First-principles data

orthorhombic zirconium titanium nitride Zr<sub>2</sub>TiN<sub>3</sub> (space group No. 71) by r²SCAN (remark: doubtful: it includes the strain energy of another functional's geometry) => formation energy from the elements -1.93 eV/atom
Bi2InSbTe6 (space group Cm) by SevenNet-l3i5 (machine-learned potential) (remark: doubtful: it includes the strain energy of another functional's geometry) => formation energy from the elements -0.21 eV/atom
tetragonal molybdenum oxide MoO<sub>3</sub> (space group No. 129) by PBE => formation energy from the elements -1.98 eV/atom; vs observed: MoO3 (orthorhombic, Pnma): formation enthalpy -745 kJ/mol, or -1.93 eV/atom (298 K)
orthorhombic gallium aluminum arsenide Ga<sub>2</sub>AlAs<sub>3</sub> (space group No. 36) by r²SCAN => formation energy from the elements -0.50 eV/atom
monoclinic SnGeSi (space group No. 12) by PBE => formation energy from the elements 0.09 eV/atom
Ga4Te2SeS (space group Cm) by LDA (remark: doubtful: it includes the strain energy of another functional's geometry) => formation energy from the elements -0.45 eV/atom
orthorhombic intermetallic Sc<sub>3</sub>Cd<sub>2</sub>AgSn<sub>3</sub> (space group No. 38) by PBEsol => formation energy from the elements -0.41 eV/atom
Sc3InN4 (space group C2/m) by PBE (remark: doubtful: it includes the strain energy of another functional's geometry) => formation energy from the elements -1.38 eV/atom
BaAl2P2 (space group P63/mmc) by PBE => formation energy from the elements -0.68 eV/atom
monoclinic magnesium zinc cadmium oxide MgZn<sub>2</sub>Cd<sub>3</sub>O<sub>6</sub> (space group No. 8) by SevenNet-0 (machine-learned potential) => formation energy from the elements -1.43 eV/atom
AlGa3N4 (space group Cm) by PBE => formation energy from the elements -0.69 eV/atom
IrCoGeSi (space group P21) by optB86b-vdW (remark: doubtful: it includes the strain energy of another functional's geometry) => formation energy from the elements -0.34 eV/atom